LC-ωPBE-D3(BJ)/SMD//B3LYP-D4 gives hydrolysis of Si-O in Si(OH)F2-OH by water with H3PO4 assisting, in aqueous solution (plus 3 explicit H2O, etchant conc. 1 M, proceeding associatively) (remark: this method missed its lab check) a Gibbs energy of activation at 25 °C taken as the largest increase from the reactants or any preceding minimum of 40.9 kJ mol⁻¹ and a log10(k_Eyring/s⁻¹) per bond at 25 °C with 1 mol/L etchant of 5.6.
r2SCAN-D4/SMD//B3LYP-D4 predicts that Si-Ge bond breaking by HF2⁻(aq) in SiGe modeled as a Si(GeH3)(OH)2-GeH3 cluster (plus 6 explicit H2O, etchant conc. 1 M, proceeding associatively) (remark: this method missed its lab check; ωB97M-V's barriers for Ge and SiGe are far above those from measured etch rates) has a Gibbs energy of activation at 25 °C taken as the largest increase from the reactants or any preceding minimum of 47.7 kJ mol⁻¹ and a log10(k_Eyring/s⁻¹) per bond at 25 °C with 1 mol/L etchant of 4.4.
ωB97M-V/SMD//B3LYP-D4 gives H3PO4-mediated Ge–O cleavage of Ge(OH)2F-OSiH3 in water (cluster model for the oxide of SiGe) (plus 3 explicit H2O, etchant conc. 1 M, proceeding associatively) (remark: this method missed its lab check) a Gibbs energy of activation at 25 °C taken as the largest increase from the reactants or any preceding minimum of 56.9 kJ mol⁻¹ and a log10(k_Eyring/s⁻¹) per bond at 25 °C with 1 mol/L etchant of 2.8.
PBE0-D3(BJ)/SMD//B3LYP-D4 predicts that the aqueous cleavage of the Si-Si bond of SiH2(NH2)-SiH3 (a cluster model of silicon-rich nitride) by OH⁻ (plus 3 explicit H2O, etchant conc. 1 M, proceeding associatively) (remark: this method missed its lab check) has a Gibbs energy of activation at 25 °C taken as the largest increase from the reactants or any preceding minimum of 38.1 kJ mol⁻¹ and a log10(k_Eyring/s⁻¹) per bond at 25 °C with 1 mol/L etchant of 6.1.
ωB97M-V/SMD//B3LYP-D4 gives the reaction of Si(NHSiH3)(OH)2-NHSiH3 (Si3N4 cluster model) with two HF in water to break the Si–N bond (3 more waters included explicitly, 1 mol dm⁻³ etchant with its components already associated, proceeds associatively) (remark: this method missed its lab check; ωB97M-V's Si-N barriers are far below those from measured etch rates) a Gibbs energy of activation at 25 °C taken as the largest increase from the reactants or any preceding minimum of 43.5 kJ mol⁻¹ and a base-10 logarithm of the per-bond Eyring rate in s⁻¹ at 25 °C and a pre-associated etchant concentration of 1 mol L⁻¹ of 5.2.
ωB97M-V/C-PCM//B3LYP-D4 predicts that the reaction Si(CH3)(NH2)2-NHSiH3 + HF + H3PO4 (aq, Si-N cleavage, SiCN cluster model) (reactants plus 3 explicit H2O, preformed etchant complex conc. 1 M, associative mechanism, alt. to lowest path found) (remark: this method missed its lab check; ωB97M-V's Si-N barriers are far below those from measured etch rates) has a Gibbs energy of activation at 25 °C taken as the largest increase from the reactants or any preceding minimum of 53.2 kJ mol⁻¹.
ωB97M-V/SMD//B3LYP-D4 gives the wet-etch step in which HF and H3O⁺ in water jointly break the Sc-N bond of the ScN cluster model ScCl2(H2O)-NHSc(OH)2(H2O) (pathway with the new ligand coordinating to the metal first, 3 additional explicit waters, preformed etchant complex at 1 mol/L) (remark: this method missed its lab check; a structure keeps a stray imaginary mode; rough, as its top isn't a saddle; the metal has fewer neighbors than in many solids, so may react far more easily than its film; the metal may hold too few waters; ωB97M-V's barriers on metals are below measured ones; forms with a further bridge, which can be much lower, were left out) a Gibbs energy of activation at 25 °C taken as the largest increase from the reactants or any preceding minimum of 69.5 kJ mol⁻¹ and a base-10 logarithm of the per-bond Eyring rate in s⁻¹ at 25 °C and a pre-associated etchant concentration of 1 mol L⁻¹ of 0.6.
PBE0-D3(BJ)/SMD//B3LYP-D4 predicts that the wet-etch step in which H3PO4 and H3O⁺ in water jointly break the Si-O bond of the SiO2 cluster model Si(OSiH3)(OH)2-OH (3 more waters included explicitly, 1 mol dm⁻³ etchant with its components already associated, proceeds associatively) (remark: this method missed its lab check) has a Gibbs energy of activation at 25 °C taken as the largest increase from the reactants or any preceding minimum of 68.3 kJ mol⁻¹ and a base-10 logarithm of the per-bond Eyring rate in s⁻¹ at 25 °C and a pre-associated etchant concentration of 1 mol L⁻¹ of 0.8.